First-principles data

| compound | space group | theory | result |
|---|---|---|---|
| orthorhombic CsCu2NbTe4 | Pna2_1 | r²SCAN+rVV10 shifted to the HSE06 gap | calculated blueshift of the absorption onset from the bandgap 0.27 eV; photon energy at which the direct absorption coefficient reaches 10 μm⁻¹ 2.26 eV; 589 nm absorption coefficient due to k-conserving transitions 3.9 per μm; ideal solar conversion efficiency of a 0.5 micron thick PV cell without phonon-assisted absorption 21.4 % |
| monoclinic Sc4GePTe2 | P2/m | r²SCAN | 46 component of the elastic stiffness tensor in Voigt notation 14.8 GPa |
| monoclinic KFeScS3 | P2_1/m | HSE | calculated electronic band gap 1.72 eV |
| triclinic CoSn2V3(PO4)6 | P1 | r²SCAN+U | ⟨V_Bader⟩(Co) 9.3 Å3; ⟨V_Bader⟩(Sn) 23.3 Å3; ⟨V_Bader⟩(V) 6.9 Å3; ⟨V_Bader⟩(P) 2.8 Å3; ⟨V_Bader⟩(O) 15.1 Å3 |
| Ni3Pt2Al4 | C2/m | r²SCAN | bulk resistivity times mean free path along the axis where the product is largest 15.7 ×10⁻¹⁶ Ω m² |
| tetragonal ScZr3Rh12 | P4/mmm | r²SCAN | K0 223 GPa |
| monoclinic Fe2Pd8Si | C2/m | r²SCAN | net spin moment 0.75 μ_B/atom |
| tetragonal Sr2Zr2Sb2OF2 | I4/mmm | r²SCAN | ωp 0.79 eV; r.m.s. Fermi speed 2.44 ×10⁵ m/s; interconnect figure of merit ρλ 233 ×10⁻¹⁶ Ω m²; min. plasma freq. 0.15 eV; max. plasma freq. 0.97 eV; product of resistivity and electron mean free path along the most favourable axis 159 ×10⁻¹⁶ Ω m² |